crystal	symmetry	functional	density of states within about 0.2 eV of the Fermi level [states/eV per atom]	spin polarisation near the Fermi level [%]	largest spin moment on one atom [μB]
Fe4CoBi4	I4/m	SOGGA	0.800	-35.01	2.539